Computed values

compound	symmetry	system	method	remark	result
scandium oxide bromide (ScOBr)	Pmmn	sheet, 3 ML	rVV10	-	electron affinity χ 4.13 eV
MgLa2Ge2 (magnesium lanthanum germanide)	P4/mbm	neutral La self-interstitial, 30-atom host supercell	SCAN+rVV10	-	DOS near E_F (about ±0.4 eV) 0.411 states/eV per atom
TaTi2SiC4	P3m1	(11-20) surface, 8.2 Å film	r2SCAN+D3(BJ)	-	DOS near E_F (about ±0.2 eV) 0.202 states/eV per atom
Pd3CuGa2 intermetallic	Ibam	(010) slab, d_slab = 6.6 Å	DFT-PBEsol	-	DOS near E_F (about ±0.2 eV) 0.357 states/eV per atom
In2Al3Sb5	I-4m2	(100) surface, 6.7 Å film	HISS	-	calculated energy gap 0.66 eV
Ag4Hg2SiGeS8	Pm	-	MACE-MPA-0 (machine-learned potential)	-	compression modulus 50 GPa
ZrPtSe2Te2	P3m1	-	r2SCAN+SOC	-	DOS near E_F (about ±0.4 eV) 0.203 states/eV per atom
Sb2Te5	-	neutral Sb-site vacancy in a sheet, 35-atom supercell, Sb-rich conditions	PET-OMat-S (machine-learned potential)	-	defect formation enthalpy ΔH_f 0.93 eV
W3MoSe6Te2	Imm2	-	r2SCAN+rVV10	-	lattice constant a 3.358 Å; unit cell dimension b 27.11 Å; c lattice constant 5.806 Å
Co6Ge2Si	P-62m	-	DFT-r2SCAN	-	formation energy from the elements -0.06 eV per atom
RhCoNi4Al6 intermetallic	Pmm2	neutral Ni-site vacancy (site 4 of 4), 24-atom host supercell, chemical potentials taken from the elemental phases	rMS-RPBEl	doubtful: it includes the strain energy of another functional's geometry	defect formation enthalpy ΔH_f 1.13 eV
Ca3Ni7Ge2 (calcium nickel germanide)	R-3m	-	DFT-r2SCAN	-	V/N 15.0 Å3/atom
Hg2Zn4SeTe5	P3m1	substitutional Au on the Zn site (site 1 of 4), 1 of 12 replaced	DFT-HSE06	doubtful	calculated largest energy gap near the Fermi level 0.640 eV
TeSO4	Ima2	-	DFT-r2SCAN	-	lattice constant a 6.573 Å; unit cell dimension b 12.23 Å; c lattice constant 4.443 Å; volumetric mass density 4.159 g/cc; mean distance to the closest neighbouring atom 1.660 Å; mean nearest-neighbour (NN) distance of sulfur for a coordination number of 3 1.547 Å
L1₂-ordered Pt3Ag	-	substitutional Be on the Ag site, 1 of 8 replaced	DFT-PBEsol	-	lattice constant a 3.923 Å; average nearest-neighbor distance at the 12-coordinate dopant site 2.711 Å; relative change in volume per atom -1.241 %
MgGa3 intermetallic	Pm-3m	(111) slab, d_slab = 7.2 Å	DFT-HSE06	doubtful: it includes the strain energy of another functional's geometry	surface energy σ 0.55 J/m^2
Y5N (yttrium nitride)	R-3m	substitutional O on the N site, 1 of 4 replaced	DFT-HSE06	doubtful: it includes the strain energy of another functional's geometry	substitution energy E_sub -2.24 eV
Ca2LaInSeS3	Pm	-	MACE-MPA-0+D3(BJ) (machine-learned potential)	-	formation energy from the elements -1.80 eV per atom
Ti2Au2AlTl intermetallic	P-4m2	-	DFT-HSE06	-	V/N 19.8 Å3/atom
Bi2Sb4Se4Te5	Cm	-	DFT-r2SCAN	doubtful: it includes the strain energy of another functional's geometry	formation energy from the elements -0.23 eV per atom
Ni3AgCo2Sn2	Pm	-	DFT-PBEsol	-	V/N 13.3 Å3/atom
CaLaCo4As4	P4/mmm	-	PBEsol+DMFT	-	largest screened d-shell local moment in the paramagnetic phase 0.433 μ_B; maximum equal-time d-shell moment 1.422 μ_B; m*/m_band 1.749
Zr4InC2S(11-20) slab	P-6m2	d_slab = 5.0 Å	HISS	doubtful: it includes the strain energy of another functional's geometry	surface energy σ 2.34 J/m^2
ZrNbAlC (zirconium niobium aluminum carbide)	P-6m2	-	DFT-r2SCAN	-	DOS near E_F (about ±0.2 eV) 0.371 states/eV per atom